{"compound": "polar o-HfO2 with 3.12% of the cations replaced by Mg and 1.56% of the O sites left vacant as compensation", "system": "stress-free, single Hf31MgO63 special quasirandom structure, collective polarization reversal through the Pbcm intermediate with oxygen crossing the cation planes", "method": "PBEsol", "remark": "the same calculation in r2SCAN+rVV10 missed its lab check; real films switch at far lower fields", "intrinsic coercive field from the path's steepest slope (forward) [MV/cm]": 17.6, "intrinsic coercive field from the path's steepest slope (backward) [MV/cm]": 17.6}
{"compound": "polar orthorhombic (Pca21) ZrO2 with Si on 3.12% of the cation sites", "system": "stress-free, one quasi-random Zr31SiO64 cell, uniform polarization reversal through the tetragonal structure", "method": "r2SCAN", "remark": "the same calculation in r2SCAN+rVV10 missed its lab check; real films switch at far lower fields", "intrinsic coercive field from the path's steepest slope (forward) [MV/cm]": 5.8, "intrinsic coercive field from the path's steepest slope (backward) [MV/cm]": 5.8}
{"compound": "w-Al0.75Sc0.25N with Zn at 12.5% of the metal sites and charge-balancing vacancies at 4.17% of the N sites", "system": "zero stress, one Al30Sc12Zn6N46 SQS supercell, coherent switching path through the planar layered-hexagonal structure", "method": "LDA", "remark": "the same calculation in r2SCAN+rVV10 missed its lab check; real films switch at far lower fields", "intrinsic coercive field from the path's steepest slope (forward) [MV/cm]": 9.2, "intrinsic coercive field from the path's steepest slope (backward) [MV/cm]": 8.6}
{"compound": "tin-doped ZrO2 in the polar Pca2_1 phase, Sn on 25% of cation sites", "system": "stress-free, single Zr24Sn8O64 special quasirandom structure, collective polarization reversal through the Pbcm intermediate with oxygen crossing the cation planes", "method": "r2SCAN", "remark": "the same calculation in r2SCAN+rVV10 missed its lab check; real films switch at far lower fields", "intrinsic coercive field from the path's steepest slope (forward) [MV/cm]": 14.2, "intrinsic coercive field from the path's steepest slope (backward) [MV/cm]": 13.9}
{"compound": "polar o-Hf0.5Zr0.5O2 with 6.25% of the cations replaced by Gd and 1.56% of the O sites left vacant as compensation", "system": "(001) layer under equibiaxial strain of 0%, one Hf15Zr15Gd2O63 special quasi-random cell, domain-wall-free switching with interchange of spacer and polar sublayers", "method": "LDA", "remark": "the same calculation in r2SCAN+rVV10 missed its lab check; real films switch at far lower fields", "intrinsic coercive field from the path's steepest slope (forward) [MV/cm]": 10.1, "intrinsic coercive field from the path's steepest slope (backward) [MV/cm]": 6.5}
{"compound": "wurtzite ZnO with Mg on 4.17% of the cation sites", "system": "stress-free, one quasi-random Zn46Mg2O48 cell, uniform polarization reversal through the layered hexagonal structure", "method": "LDA", "remark": "the same calculation in r2SCAN+rVV10 missed its lab check; real films switch at far lower fields", "intrinsic coercive field from the path's steepest slope (forward) [MV/cm]": 19.5, "intrinsic coercive field from the path's steepest slope (backward) [MV/cm]": 19.4}
{"compound": "w-Al0.67Sc0.33N:Ga with Ga at 16.7% of cation sites", "system": "(0001) film, +1% biaxial strain, Al24Sc16Ga8N48 SQS cell, homogeneous polarization switching via the h-BN-like structure", "method": "PBEsol", "remark": "the same calculation in r2SCAN+rVV10 missed its lab check; real films switch at far lower fields", "intrinsic coercive field from the path's steepest slope (forward) [MV/cm]": 17.2, "intrinsic coercive field from the path's steepest slope (backward) [MV/cm]": 17.1}
{"compound": "polar orthorhombic (Pca21) ZrO2 with Sr on 3.12% of the cation sites and compensating vacancies on 1.56% of the O sites", "system": "(001) film at +2% biaxial strain, one quasi-random Zr31SrO63 cell, uniform polarization reversal with the polar and spacer layers swapping roles", "method": "r2SCAN", "remark": "the same calculation in r2SCAN+rVV10 missed its lab check; real films switch at far lower fields", "intrinsic coercive field from the path's steepest slope (forward) [MV/cm]": 21.5, "intrinsic coercive field from the path's steepest slope (backward) [MV/cm]": 15.7}
{"compound": "Ca-Si co-doped wurtzite GaN with 25% Ca and 25% Si on the cation sites", "system": "zero stress, one Ga24Ca12Si12N48 SQS supercell, coherent switching path through the planar layered-hexagonal structure", "method": "r2SCAN", "remark": "the same calculation in r2SCAN+rVV10 missed its lab check; real films switch at far lower fields", "intrinsic coercive field from the path's steepest slope (forward) [MV/cm]": 37.5, "intrinsic coercive field from the path's steepest slope (backward) [MV/cm]": 50.0}
{"compound": "wurtzite GaN with B on 16.7% of the cation sites", "system": "(0001) film at +1% biaxial strain, one quasi-random Ga40B8N48 cell, uniform polarization reversal through the layered hexagonal structure", "method": "r2SCAN+rVV10", "remark": "this method missed its lab check; real films switch at far lower fields", "intrinsic coercive field from the path's steepest slope (forward) [MV/cm]": 36.5, "intrinsic coercive field from the path's steepest slope (backward) [MV/cm]": 35.3}
{"compound": "wurtzite AlN with Lu on 33.3% of the cation sites", "system": "(0001) film at +3% biaxial strain, one quasi-random Al32Lu16N48 cell, uniform polarization reversal through the layered hexagonal structure", "method": "r2SCAN", "remark": "the same calculation in r2SCAN+rVV10 missed its lab check; real films switch at far lower fields", "intrinsic coercive field from the path's steepest slope (forward) [MV/cm]": 17.6, "intrinsic coercive field from the path's steepest slope (backward) [MV/cm]": 17.7}
{"compound": "Zn-Zr co-doped wurtzite AlN with 16.7% Zn and 16.7% Zr on the cation sites", "system": "zero stress, one Al32Zn8Zr8N48 SQS supercell, coherent switching path through the planar layered-hexagonal structure", "method": "r2SCAN+rVV10", "remark": "this method missed its lab check; real films switch at far lower fields", "intrinsic coercive field from the path's steepest slope (forward) [MV/cm]": 21.0, "intrinsic coercive field from the path's steepest slope (backward) [MV/cm]": 20.5}
{"compound": "polar o-Hf0.5Zr0.5O2 with 6.25% of the cations replaced by Ca and 3.12% of the O sites left vacant as compensation", "system": "stress-free, single Hf15Zr15Ca2O62 special quasirandom structure, collective polarization reversal through the Pbcm intermediate with oxygen crossing the cation planes", "method": "PBEsol", "remark": "the same calculation in r2SCAN+rVV10 missed its lab check; real films switch at far lower fields", "intrinsic coercive field from the path's steepest slope (forward) [MV/cm]": 18.1, "intrinsic coercive field from the path's steepest slope (backward) [MV/cm]": 18.1}
{"compound": "polar orthorhombic (Pca21) ZrO2 with La on 6.25% of the cation sites and Ta on 6.25% of the cation sites", "system": "stress-free, one quasi-random Zr28La2Ta2O64 cell, uniform polarization reversal through the tetragonal structure", "method": "PBEsol", "remark": "the same calculation in r2SCAN+rVV10 missed its lab check; probably an upper bound; real films switch at far lower fields", "intrinsic coercive field from the path's steepest slope (forward) [MV/cm]": 9.0, "intrinsic coercive field from the path's steepest slope (backward) [MV/cm]": 7.9}
{"compound": "Pca2_1 Hf0.5Zr0.5O2:(Al,Ge) with 6.25% Al and 3.12% Ge on the cation sublattice and 1.56% charge-compensating V_O on the O sublattice", "system": "stress-free, single Zr15Hf14Al2GeO63 special quasirandom structure, collective polarization reversal through the Pbcm intermediate with oxygen crossing the cation planes", "method": "PBEsol", "remark": "the same calculation in r2SCAN+rVV10 missed its lab check; real films switch at far lower fields", "intrinsic coercive field from the path's steepest slope (forward) [MV/cm]": 18.2, "intrinsic coercive field from the path's steepest slope (backward) [MV/cm]": 16.0}
{"compound": "w-AlN:Yb with Yb at 33.3% of cation sites", "system": "zero stress, one Al32Yb16N48 SQS supercell, coherent switching path through the planar layered-hexagonal structure", "method": "PBEsol", "remark": "the same calculation in r2SCAN+rVV10 missed its lab check; real films switch at far lower fields", "intrinsic coercive field from the path's steepest slope (forward) [MV/cm]": 16.6, "intrinsic coercive field from the path's steepest slope (backward) [MV/cm]": 16.7}
{"compound": "polar orthorhombic (Pca21) Hf0.5Zr0.5O2 with Ca on 3.12% of the cation sites and compensating vacancies on 1.56% of the O sites", "system": "(001) film at -2% biaxial strain, one quasi-random Zr16Hf15CaO63 cell, uniform polarization reversal with the polar and spacer layers swapping roles", "method": "r2SCAN+rVV10", "remark": "this method missed its lab check; real films switch at far lower fields", "intrinsic coercive field from the path's steepest slope (forward) [MV/cm]": 10.8, "intrinsic coercive field from the path's steepest slope (backward) [MV/cm]": 10.3}
{"compound": "polar o-HfO2 with 6.25% of the cations replaced by Al and 1.56% of the O sites left vacant as compensation", "system": "(001) thin film, in-plane biaxial strain 0%, one Hf30Al2O63 quasirandom supercell, homogeneous ferroelectric switching along the Pbcm path in which O²⁻ penetrates the cation planes", "method": "LDA", "remark": "the same calculation in r2SCAN+rVV10 missed its lab check; real films switch at far lower fields", "intrinsic coercive field from the path's steepest slope (forward) [MV/cm]": 20.5, "intrinsic coercive field from the path's steepest slope (backward) [MV/cm]": 16.8}
{"compound": "polar orthorhombic (Pca21) ZrO2 with La on 3.12% of the cation sites and F on 1.56% of the anion sites", "system": "σ = 0, Zr31LaO63F SQS (one configuration), homogeneous P reversal through P4_2/nmc", "method": "r2SCAN+rVV10", "remark": "this method missed its lab check; real films switch at far lower fields", "intrinsic coercive field from the path's steepest slope (forward) [MV/cm]": 9.8, "intrinsic coercive field from the path's steepest slope (backward) [MV/cm]": 10.0}
{"compound": "w-Al0.75Sc0.25N:In with In at 4.17% of cation sites", "system": "zero stress, one Al34Sc12In2N48 SQS supercell, coherent switching path through the planar layered-hexagonal structure", "method": "r2SCAN", "remark": "the same calculation in r2SCAN+rVV10 missed its lab check; real films switch at far lower fields", "intrinsic coercive field from the path's steepest slope (forward) [MV/cm]": 20.7, "intrinsic coercive field from the path's steepest slope (backward) [MV/cm]": 19.7}
{"compound": "polar o-Hf0.5Zr0.5O2 with 6.25% of the cations replaced by Er and 1.56% of the O sites left vacant as compensation", "system": "stress-free, single Hf15Zr15Er2O63 special quasirandom structure, collective polarization reversal through the Pbcm intermediate with oxygen crossing the cation planes", "method": "r2SCAN+rVV10", "remark": "this method missed its lab check; real films switch at far lower fields", "intrinsic coercive field from the path's steepest slope (forward) [MV/cm]": 17.4, "intrinsic coercive field from the path's steepest slope (backward) [MV/cm]": 15.8}
{"compound": "Pca2_1 Hf0.5Zr0.5O2:(Gd,Sc) with 3.12% Gd and 3.12% Sc on the cation sublattice and 1.56% charge-compensating V_O on the O sublattice", "system": "σ = 0, one Hf15Zr15GdScO63 SQS supercell, coherent polarization reversal with polar/spacer layer exchange", "method": "r2SCAN", "remark": "the same calculation in r2SCAN+rVV10 missed its lab check; another path to the same state is lower; real films switch at far lower fields", "intrinsic coercive field from the path's steepest slope (forward) [MV/cm]": 13.9, "intrinsic coercive field from the path's steepest slope (backward) [MV/cm]": 11.6}
{"compound": "polar orthorhombic (Pca21) Hf0.5Zr0.5O2 with Fe on 6.25% of the cation sites and compensating vacancies on 1.56% of the O sites", "system": "stress-free, one quasi-random Hf15Zr15Fe2O63 cell, uniform polarization reversal with oxygen crossing the cation planes, through Pbcm", "method": "r2SCAN", "remark": "the same calculation in r2SCAN+rVV10 missed its lab check; real films switch at far lower fields", "intrinsic coercive field from the path's steepest slope (forward) [MV/cm]": 15.0, "intrinsic coercive field from the path's steepest slope (backward) [MV/cm]": 14.9}
{"compound": "polar o-Hf0.5Zr0.5O2 with 6.25% of the cations replaced by Y and 1.56% of the O sites left vacant as compensation", "system": "(111) thin film, in-plane biaxial strain +1%, one Hf15Zr15Y2O63 quasirandom supercell, homogeneous ferroelectric switching along the Pbcm path in which O²⁻ penetrates the cation planes", "method": "PBEsol", "remark": "the same calculation in r2SCAN+rVV10 missed its lab check; real films switch at far lower fields", "intrinsic coercive field from the path's steepest slope (forward) [MV/cm]": 18.5, "intrinsic coercive field from the path's steepest slope (backward) [MV/cm]": 17.4}
{"compound": "w-ZnO:Ca with Ca at 8.33% of cation sites", "system": "zero stress, one Zn44Ca4O48 SQS supercell, coherent switching path through the planar layered-hexagonal structure", "method": "r2SCAN", "remark": "the same calculation in r2SCAN+rVV10 missed its lab check; real films switch at far lower fields", "intrinsic coercive field from the path's steepest slope (forward) [MV/cm]": 16.4, "intrinsic coercive field from the path's steepest slope (backward) [MV/cm]": 16.5}
{"compound": "polar o-ZrO2 with 6.25% of the cations replaced by Dy and 1.56% of the O sites left vacant as compensation", "system": "σ = 0, Zr30Dy2O63 SQS (one configuration), homogeneous P reversal through P4_2/nmc", "method": "PBEsol", "remark": "the same calculation in r2SCAN+rVV10 missed its lab check; real films switch at far lower fields", "intrinsic coercive field from the path's steepest slope (forward) [MV/cm]": 7.4, "intrinsic coercive field from the path's steepest slope (backward) [MV/cm]": 5.6}
{"compound": "wurtzite ZnO with Sr on 16.7% of the cation sites", "system": "stress-free, one quasi-random Zn40Sr8O48 cell, uniform polarization reversal through the layered hexagonal structure", "method": "PBEsol", "remark": "the same calculation in r2SCAN+rVV10 missed its lab check; real films switch at far lower fields", "intrinsic coercive field from the path's steepest slope (forward) [MV/cm]": 18.5, "intrinsic coercive field from the path's steepest slope (backward) [MV/cm]": 17.8}
{"compound": "polar o-ZrO2 with 3.12% of the cations replaced by Ca and 1.56% of the O sites left vacant as compensation", "system": "biaxially strained (0%) (001) film, single Zr31CaO63 SQS, coherent polarization reversal through the tetragonal structure", "method": "PBEsol", "remark": "the same calculation in r2SCAN+rVV10 missed its lab check; real films switch at far lower fields", "intrinsic coercive field from the path's steepest slope (forward) [MV/cm]": 7.9, "intrinsic coercive field from the path's steepest slope (backward) [MV/cm]": 5.9}
{"compound": "polar orthorhombic (Pca21) ZrO2 with Sc on 12.5% of the cation sites and F on 6.25% of the anion sites", "system": "stress-free, one quasi-random Zr28Sc4O60F4 cell, uniform polarization reversal through the tetragonal structure", "method": "r2SCAN+rVV10", "remark": "this method missed its lab check; real films switch at far lower fields", "intrinsic coercive field from the path's steepest slope (forward) [MV/cm]": 13.8, "intrinsic coercive field from the path's steepest slope (backward) [MV/cm]": 12.0}
{"compound": "Hf0.5Zr0.5O2, polar orthorhombic Pca21 structure, O sublattice 1.56% vacant with no charge compensation", "system": "(001) thin film, in-plane biaxial strain -2%, one Hf16Zr16O63 quasirandom supercell, homogeneous ferroelectric switching along the Pbcm path in which O²⁻ penetrates the cation planes", "method": "r2SCAN+rVV10", "remark": "this method missed its lab check; real films switch at far lower fields", "intrinsic coercive field from the path's steepest slope (forward) [MV/cm]": 18.3, "intrinsic coercive field from the path's steepest slope (backward) [MV/cm]": 18.2}
{"compound": "polar orthorhombic (Pca21) Hf0.5Zr0.5O2 with Ga on 6.25% of the cation sites and compensating vacancies on 1.56% of the O sites", "system": "(111) film at +2% biaxial strain, one quasi-random Hf15Zr15Ga2O63 cell, uniform polarization reversal with oxygen crossing the cation planes, through Pbcm", "method": "r2SCAN", "remark": "the same calculation in r2SCAN+rVV10 missed its lab check; real films switch at far lower fields", "intrinsic coercive field from the path's steepest slope (forward) [MV/cm]": 17.0, "intrinsic coercive field from the path's steepest slope (backward) [MV/cm]": 15.6}
{"compound": "titanium-doped ZrO2 in the polar Pca2_1 phase, Ti on 6.25% of cation sites", "system": "(001) thin film, in-plane biaxial strain +3%, one Zr30Ti2O64 quasirandom supercell, homogeneous ferroelectric switching along the Pbcm path in which O²⁻ penetrates the cation planes", "method": "r2SCAN+rVV10", "remark": "this method missed its lab check; real films switch at far lower fields", "intrinsic coercive field from the path's steepest slope (forward) [MV/cm]": 14.2, "intrinsic coercive field from the path's steepest slope (backward) [MV/cm]": 14.1}